| Formula | Symmetry | Case | Theory | Remark | E_ads per O atom (vs. ½ O2, negative = exothermic, ZPE excluded) [eV] |
|---|---|---|---|---|---|
| Al3Sc | Pm-3m | free-standing 3.07 nm thick (111) film, 13 atomic planes, ordered array of 3.5 O adatoms per nm² on the upper surface | PBEsol on rescaled r2SCAN geometries | not checked against measurements | -4.64 |